When Ga on Si's site next to Mg on Si's site in 4H-SiC (space group P63mc) (4H polytype, charge 0, spin 3/2, on the hexagonal site of Si and the quasi-cubic site of Si, about Cs symmetry, nucleus: C with 3 Si at 1.85 to 1.87 Å and 1 Mg at 2.12 Å, 3.52 Å from the atom with the most spin, mean of 2 alike) is calculated with DD-PBE0 on HSE06 geometries, the isotropic ¹³C hyperfine coupling constant is 10.1 MHz, the dipolar ¹³C hyperfine coupling constant T (A∥ = a_iso + 2T) is 13.4 MHz and the integrated spin magnetization in the atom's Voronoi volume is 0.428 electrons.